Computed values

With Boltzmann equation in PET-OMat, on a structure that the potential relaxed and DFT didn't, we obtain for trigonal VMg2O3 in P-3m1 (temperature: 300) an off-diagonal share of the lattice thermal conductivity at 300 K in an MLIP-based BTE calculation of 1.61 %, a four-phonon scattering rate normalized to the total rate for heat-carrying phonons at 300 K (BTE with MLP force constants) of 11.1 %, a cutoff MFP giving half of the total lattice thermal conductivity at 300 K by the BTE with a machine-learned force field of 18.0 nm, an a-axis lattice thermal conductivity at 300 K (BTE, machine-learned potential) of 22.22 W/m-K, a lattice thermal conductivity along the b axis at 300 K from the Boltzmann transport equation with a machine-learning potential of 22.22 W/m-K and a lattice thermal conductivity κL in the c direction at 300 K from the phonon BTE with a machine learning interatomic potential of 17.78 W/m-K.
With Boltzmann equation in PET-MAD, on a structure that the potential relaxed and DFT didn't, we obtain for La2CuCdPO2Se in P4/nmm (temperature: 300) an off-diagonal share of the lattice thermal conductivity at 300 K in an MLIP-based BTE calculation of 6.60 %, a four-phonon scattering rate normalized to the total rate for heat-carrying phonons at 300 K (BTE with MLP force constants) of 12.8 %, a cutoff MFP giving half of the total lattice thermal conductivity at 300 K by the BTE with a machine-learned force field of 6.5 nm, an a-axis lattice thermal conductivity at 300 K (BTE, machine-learned potential) of 3.52 W/m-K, a lattice thermal conductivity along the b axis at 300 K from the Boltzmann transport equation with a machine-learning potential of 3.52 W/m-K and a lattice thermal conductivity κL in the c direction at 300 K from the phonon BTE with a machine learning interatomic potential of 0.75 W/m-K.
Calculations on orthorhombic Ni3B2O6 in Pnnm (temperature: 300, grain: 20) with Boltzmann equation in PET-OMat, on a structure that the potential relaxed and DFT didn't yield an off-diagonal share of the lattice thermal conductivity at 300 K in an MLIP-based BTE calculation of 3.81 %, a four-phonon scattering rate normalized to the total rate for heat-carrying phonons at 300 K (BTE with MLP force constants) of 4.0 %, a cutoff MFP giving half of the total lattice thermal conductivity at 300 K by the BTE with a machine-learned force field of 40.1 nm, an a-axis lattice thermal conductivity at 300 K (BTE, machine-learned potential) of 10.08 W/m-K, a lattice thermal conductivity along the b axis at 300 K from the Boltzmann transport equation with a machine-learning potential of 9.09 W/m-K and a lattice thermal conductivity κL in the c direction at 300 K from the phonon BTE with a machine learning interatomic potential of 9.01 W/m-K.
With Boltzmann equation in PET-MAD, on a structure that the potential relaxed and DFT didn't, we obtain for rhombohedral Bi2PbTe4 in R-3m (temperature: 300) an off-diagonal share of the lattice thermal conductivity at 300 K in an MLIP-based BTE calculation of 15.82 %, a four-phonon scattering rate normalized to the total rate for heat-carrying phonons at 300 K (BTE with MLP force constants) of 9.4 %, a cutoff MFP giving half of the total lattice thermal conductivity at 300 K by the BTE with a machine-learned force field of 19.9 nm, an a-axis lattice thermal conductivity at 300 K (BTE, machine-learned potential) of 1.37 W/m-K, a lattice thermal conductivity along the b axis at 300 K from the Boltzmann transport equation with a machine-learning potential of 1.37 W/m-K and a lattice thermal conductivity κL in the c direction at 300 K from the phonon BTE with a machine learning interatomic potential of 0.46 W/m-K.
Calculations on orthorhombic VRbTeO6 in Ima2 (temperature: 300) with Boltzmann equation in PET-MAD, on a structure that the potential relaxed and DFT didn't yield an off-diagonal share of the lattice thermal conductivity at 300 K in an MLIP-based BTE calculation of 30.57 %, a four-phonon scattering rate normalized to the total rate for heat-carrying phonons at 300 K (BTE with MLP force constants) of 10.2 %, a cutoff MFP giving half of the total lattice thermal conductivity at 300 K by the BTE with a machine-learned force field of 2.4 nm, an a-axis lattice thermal conductivity at 300 K (BTE, machine-learned potential) of 2.23 W/m-K, a lattice thermal conductivity along the b axis at 300 K from the Boltzmann transport equation with a machine-learning potential of 1.63 W/m-K and a lattice thermal conductivity κL in the c direction at 300 K from the phonon BTE with a machine learning interatomic potential of 1.41 W/m-K.
With Boltzmann equation in PET-MAD, on a structure that the potential relaxed and DFT didn't, we obtain for monoclinic TiBa2O4 (temperature: 300) an off-diagonal share of the lattice thermal conductivity at 300 K in an MLIP-based BTE calculation of 32.67 %, a four-phonon scattering rate normalized to the total rate for heat-carrying phonons at 300 K (BTE with MLP force constants) of 12.3 %, a cutoff MFP giving half of the total lattice thermal conductivity at 300 K by the BTE with a machine-learned force field of 8.4 nm, an a-axis lattice thermal conductivity at 300 K (BTE, machine-learned potential) of 1.09 W/m-K, a lattice thermal conductivity along the b axis at 300 K from the Boltzmann transport equation with a machine-learning potential of 1.43 W/m-K and a lattice thermal conductivity κL in the c direction at 300 K from the phonon BTE with a machine learning interatomic potential of 1.07 W/m-K.
Calculations on LiLaOTe in P4/nmm (temperature: 300) with Boltzmann equation in PET-MAD, on a structure that the potential relaxed and DFT didn't yield an off-diagonal share of the lattice thermal conductivity at 300 K in an MLIP-based BTE calculation of 2.46 %, a four-phonon scattering rate normalized to the total rate for heat-carrying phonons at 300 K (BTE with MLP force constants) of 9.5 %, a cutoff MFP giving half of the total lattice thermal conductivity at 300 K by the BTE with a machine-learned force field of 26.9 nm, an a-axis lattice thermal conductivity at 300 K (BTE, machine-learned potential) of 7.23 W/m-K, a lattice thermal conductivity along the b axis at 300 K from the Boltzmann transport equation with a machine-learning potential of 7.23 W/m-K and a lattice thermal conductivity κL in the c direction at 300 K from the phonon BTE with a machine learning interatomic potential of 3.27 W/m-K.
With Boltzmann equation in PET-MAD, on a structure that the potential relaxed and DFT didn't, we obtain for orthorhombic Be7SiN6 in Pmm2 (temperature: 300) an off-diagonal share of the lattice thermal conductivity at 300 K in an MLIP-based BTE calculation of 1.38 %, a four-phonon scattering rate normalized to the total rate for heat-carrying phonons at 300 K (BTE with MLP force constants) of 4.4 %, a cutoff MFP giving half of the total lattice thermal conductivity at 300 K by the BTE with a machine-learned force field of 47.1 nm, an a-axis lattice thermal conductivity at 300 K (BTE, machine-learned potential) of 61.76 W/m-K, a lattice thermal conductivity along the b axis at 300 K from the Boltzmann transport equation with a machine-learning potential of 33.87 W/m-K and a lattice thermal conductivity κL in the c direction at 300 K from the phonon BTE with a machine learning interatomic potential of 28.57 W/m-K.